formula	symmetry	theory	remark	mixing enthalpy with respect to P-3m1 HfP2O6F2 and P-3m1 HfP2O6Cl2 [meV/atom]
Cl1 F1 Hf1 O6 P2	P3m1, trigonal	SevenNet-0+D3(BJ) (machine-learned potential)	doubtful: the cell and its end members may not have kept one structure	-2.799